DFT results

According to DFT (LDA), the (001) surface of CsKO (space group C2/m) (20.3 Å film) has an electron affinity of 1.6 eV.